First-principles data

barium zinc tin oxide BaZn2Sn2O7 in No. 139 by r²SCAN -> Pugh's ratio B/G 2.12, v_l 6.21 km s⁻¹, transverse wave speed c_T 3.34 km s⁻¹, v_m 3.73 km s⁻¹, Debye temperature T_D 480 K, minimum lattice thermal conductivity κ_min 1.3 W m⁻¹ K⁻¹